{"compound": "SrTiO3/SrSnO3 superlattice (perovskite structure, (111) orientation)", "system": "2 and 2 cation planes in turn, stress-free, space group Pc", "method": "r²SCAN+rVV10", "remark": "not checked against measurements", "largest displacement of O from its ideal site [Å]": 0.41}